DFT results

Crystal; Symmetry; Case; Method; Remark; Formation energy [eV]
Y4AuAg3; P4/mmm; neutral yttrium-on-gold antisite defect (Y_Au), 32 atoms per supercell, pure elements as reference; r2SCAN+SOC; doubtful: it includes the strain energy of another functional's geometry; 3.37